{"compound": "In₀.₇₅Ga₀.₂₅N", "space_group": "P6₃mc", "system": "randomly mixed alloy", "method": "HSE06 hybrid DFT", "calculated VBM–CBM gap [eV]": 1.11}
{"compound": "monoclinic TiCaGeO₅", "space_group": "C2/c", "system": "vacant oxygen site, crystallographic site 4e at (0, 0.07, 0.25), synthesis conditions most favoring the defect", "method": "r2SCAN with HSE06 band edges", "remark": "further charges may be stable; By its imaginary polar vibration the perfect crystal would distort at 0 K, and these numbers are for the undistorted form", "formation energy (charge +2, Fermi level at VBM) [eV]": -5.37, "formation energy (charge +1, Fermi level at VBM) [eV]": -1.45}
{"compound": "monoclinic C₁₄H₁₆MnN₂O₆", "space_group": "P2₁/c", "method": "r2SCAN+rVV10", "layer exfoliation energy [meV/Å²]": 21.5, "energy of exfoliation [meV/atom]": 35, "exfoliation energy of the unrelaxed monolayer [meV/Å²]": 30.3, "ionisation energy of the monolayer [eV]": 3.61}
{"compound": "monoclinic Ti₃Pb₂O₈", "space_group": "C2/m", "system": "vacant lead site, under the most favorable growth conditions for the defect", "method": "r2SCAN+rVV10 with HSE06 band edges", "remark": "further charges may be stable", "E_form (E_F at midgap) [eV]": 0.52}
{"compound": "monoclinic Ta₅TiC₃(110)", "space_group": "C2/m", "system": "top layer Ta, then Ta, 2 C, Ta, Ta and Ti", "method": "r2SCAN meta-GGA", "half the trace of the surface stress tensor (tensile positive) [N/m]": 1.7}
{"compound": "B33 NiZr(010)", "space_group": "Cmcm", "system": "top layer Zr, then Ni", "method": "r2SCAN meta-GGA", "work function φ [eV]": 3.64}
{"compound": "wurtzite-stannite MgCu₂SiSe₄", "system": "neutral vacant magnesium site, under magnesium-rich conditions", "method": "r2SCAN meta-GGA", "E_f [eV]": 2.86}
{"compound": "cristobalite-type BAsO₄", "space_group": "I-4", "system": "arsenic-site silicon", "method": "HSE06 hybrid DFT", "remark": "further charges may be stable", "trap level E_t − E_v (0/−1) [eV]": 1.49, "trap depth E_c − E_t (0/−1) [eV]": 5.37}
{"compound": "tetragonal ordered CdTe₀.₅Se₀.₅", "space_group": "P-4m2", "system": "tellurium-site nitrogen", "method": "r2SCAN+rVV10 with HSE06 band edges", "trap level E_t − E_v (0/−1) [eV]": 0.06, "trap depth E_c − E_t (0/−1) [eV]": 1.29}
{"compound": "monoclinic ZrO2", "space_group": "P21/c", "system": "vacancy of Zr next to interstitial H", "method": "HSE06 hybrid DFT", "remark": "the host may rearrange around v_Zr–H_i(0); the host may rearrange around v_Zr(-1); v_Zr can rearrange into a lower defect", "E_bind (positive = bound) for (Va_Zr–Hᵢ)× formed from Va_Zr′ + Hᵢ• [eV]": 1.56}
{"compound": "beta-Ga₂O₃", "space_group": "C2/m", "system": "pair made of the gallium self-interstitial and gallium-site magnesium", "method": "HSE06 hybrid DFT", "metastable trap level E_t − E_v (+1/0) [eV]": 3.82, "metastable trap depth E_c − E_t (+1/0) [eV]": 0.36}
{"compound": "hexagonal TiGe₂", "space_group": "P6₂22", "system": "neutral vacant titanium site, under titanium-rich conditions", "method": "r2SCAN meta-GGA", "E_f (unrelaxed) [eV]": 3.44, "change in total magnetic moment [μB]": 0.0}